compound	symmetry	theory	result
ordered TiSi0.5Ge0.5	Cmmm, no. 65	PBEsol	ΔEf -0.58 eV atom⁻¹
bismuth gallium oxide BiGaO3	Cm, no. 8	r2SCAN	harmonic mean of the directional hole effective masses 0.975 m_0